Computed values

1. Zr6Ga2Al, (10-10) film, about 13 Å thick (on the ordered crystal's own axes), with Si for the outermost Ga: DFT-HSE06 work function 3.61 eV
2. ordered Sn0.8Ge0.2Se2 in C2/m: r2SCAN+D3(BJ)-ATM formation energy -0.37 eV per atom
3. Au3Pt in Pmm2, neutral carbon interstitial, 32-atom cell, Pt-rich: DFT-PBEsol formation energy 2.51 eV
4. Ti8ZnSb2 in P-1: optB88-vdW density of states within about 0.4 eV of the Fermi level 1.164 states/eV per atom
5. CdAg2GeS4 in Pmn2_1, substitutional selenium on the sulfur site (site 2 of 3), 1 in 16: DFT-PBEsol substitution energy 0.26 eV
6. Nb3Te2 in Fmmm: TM calculated band gap 0.00 eV
7. Ga2BaGe2 (110) in Cmcm, 12.2 Å film: DFT-HSE06 calculated band gap 0.00 eV
8. NaLuSe2 in R-3m, (11-20) surface, 6.0 Å film: DFT-HSE06 calculated band gap 2.31 eV
9. HfSeTe in P3m1, substitutional bromine on the selenium site (site 1 of 4), 1 in 16: r2SCAN+D3(BJ) density of states within about 0.4 eV of the Fermi level 0.235 states/eV per atom
10. HfMoSb4 in Cm, (010) surface, 7.2 Å film: DFT-r2SCAN work function 4.45 eV
11. Ru2SmP2 in I4/mmm: DFT-PBEsol lattice constant a 4.018 Å, lattice constant c 9.889 Å
12. PdCa3Ba (10-10) in P6_3/mmc, 14.1 Å film: vdW-DF2 density of states within about 0.2 eV of the Fermi level 0.940 states/eV per atom
13. LaTe2S in Cmcm, 2D slab, 1 layer: rVV10 density of states within about 0.2 eV of the Fermi level 0.185 states/eV per atom
14. Cu2ZnZrSe4 in I-42m: MN15 calculated band gap 3.43 eV
15. Co2RhLa6 (11-20) in P-31m, 3.5 Å film: DFT-HSE06 work function 2.76 eV
16. MoWTaSi6 (110) in I4mm, 4.5 Å film: DFT-r2SCAN work function 4.44 eV
17. TlCrVI6 in P312, (11-20) surface, 3.5 Å film: DFT (LDA) (remark: doubtful: it includes the strain energy of another functional's geometry) surface energy 0.30 J/m²
18. ScAl3N4 in P-43m: DFT (LDA) bulk modulus 187 GPa
19. A15 RhCr3 in Pm-3n, substitutional yttrium on the rhodium site, 25% Y: r2SCAN+SOC density of states within about 0.4 eV of the Fermi level 1.129 states/eV per atom
20. Tl4Br3At in Cmmm: RS-DDH calculated widest gap near the Fermi level 2.904 eV, calculated gap between filled and empty levels 2.904 eV
21. PtTiTe4 in P-3m1, substitutional bismuth on the tellurium site (next to 3 Ti), 1 in 16: HSE06+D3(BJ) substitution energy 1.09 eV
22. SnZn4Au3Ba2 in C222, neutral zinc-on-gold antisite (4-fold site), 30-atom cell, from the pure elements: DFT-HSE06 (remark: doubtful: it includes the strain energy of another functional's geometry) formation energy 0.51 eV
23. Ca3Ga2Ge4 in C2/m: DFT-r2SCAN density of states within about 0.2 eV of the Fermi level 0.099 states/eV per atom
24. Sc3InAl4N8 in Pm: DFT (LDA) calculated widest gap near the Fermi level 2.765 eV, calculated gap between filled and empty levels 2.765 eV
25. Ag2Ca3 (101) in P4/mbm, 11.4 Å film: DFT-PBEsol calculated band gap 0.00 eV
26. IrTa in Pmma, substitutional molybdenum on the tantalum site (site 2 of 2), 1 in 12: rVV10 density of states within about 0.4 eV of the Fermi level 0.743 states/eV per atom
27. ZrHfCGe in P-6m2: DFT-r2SCAN density of states within about 0.4 eV of the Fermi level 0.356 states/eV per atom
28. Ta2HfGe2 (101) in P4/mbm, 12.5 Å film: MACE-MPA-0 (machine-learned potential) surface energy 1.97 J/m²
29. Rh3MgB in Amm2, neutral missing magnesium atom, 30-atom cell: DFT-HSE06 density of states within about 0.4 eV of the Fermi level 0.544 states/eV per atom
30. Ti5As2S in Pbam, Se substituting for S, 1 in 4: BEEF-vdW (remark: doubtful: it includes the strain energy of another functional's geometry) substitution energy 1.24 eV
31. Cd4Rb2Cs2SbAs3 in I4mm: DFT-r2SCAN formation energy -0.53 eV per atom
32. Co4Cr (001) in I4/m, 5.2 Å film: DFT-PBEsol (remark: doubtful) mean distance to the nearest neighbour 2.398 Å, distance between the film's outermost nuclei 3.507 Å, shortest distance between two atoms 2.388 Å